formula	case	method	remark	result
(101) surface of α-cristobalite SiO2 with 4.9 Q³ silanols per nm²	reaction Ta-O-H* + TiCl4 → Ta-O-TiCl3* + HCl (next cycle's ligand exchange; following O-H* + TaCl5 → O-TaCl4* + HCl and then O-TaCl4* + H2O → O-TaCl3(OH)* + HCl and then O-TaCl3(OH)* + H2O → O-TaCl2(OH)2* + HCl and then O-TaCl2(OH)2* + H2O → O-TaCl(OH)3* + HCl and then O-TaCl(OH)3* + H2O → O-Ta(OH)4* + HCl; the grafted Ta is bonded to one O and one OH of the surface), 1.63 nm² cell	RPBE//r2SCAN+rVV10	r2SCAN+rVV10 missed its lab check on barriers	energy barrier relative to the adsorbed reactants 0.78 eV; relative energy of the TS (separated reactants = 0) 0.67 eV; Ea,rev (from adsorbed products) 0.30 eV
bare Ge(100), with buckled dimers (p(2×2))	reaction SiCl3* → SiCl2* + Cl* (further dissociation; following Si2Cl6 → SiCl3* + SiCl3*; the grafted Si is bonded to one Ge of the surface; SiCl3 = trichlorosilyl), 1.28 nm² cell	HSE06-D3(BJ)//r2SCAN+rVV10	not checked against measurements; the saddle may be that of another motion	ΔE‡ 1.18 eV; ΔE‡_rev 0.93 eV
β-Si3N4 (0001) slab with 6.0 surface NH2 and 6.0 surface NH per square nanometer	etch step (*N)2(*NH)SiF + HF(g) → (*N)2SiF2···*NH2 (HF adding across the Si-N back bond (to *NH), with a neighbouring group of the surface as the proton's relay), 1.50 nm² cell	ωB97M-V//r2SCAN+rVV10	r2SCAN+rVV10 missed its lab check on barriers; a higher saddle may lie on the way; other bonds change too	activation barrier relative to the adsorbed state 1.44 eV; transition-state energy vs. reactants at infinite separation 0.78 eV